Simulation summary

crystal; space group; theory; excess of the least direct gap over the band gap by DD-r2SCANH [eV]
rhombohedral Sr2MgPoO6; R3, #146; DD-r2SCANH with spin-orbit coupling; 0.24
Sr2B2O5; P-1; DD-r2SCANH with spin-orbit coupling; 0.18